Calculated properties

DFT (r2SCAN) gives an O atom (bonded to 2 In, 1 Ga and 1 Zn; 3.01 Å from the defect) at an O vacancy holding two H (charge 0; as two H on metals; the missing O was bonded to 2 In, 1 Ga and 1 Zn; nearest metals Ga at 2.1 Å, In at 2.2 Å, Zn at 2.3 Å, In at 2.5 Å and Zn at 3.2 Å) in am-InGaZnO4 (remark: not checked against measurements; a learned potential made the glass; with the core hole its sign may differ) an initial-state O 1s core-level shift (CLS) from the mean O binding energy in the defect-free film of 0.64 eV and an O 1s BE shift (initial state only, same atom, defective minus pristine) of 0.05 eV.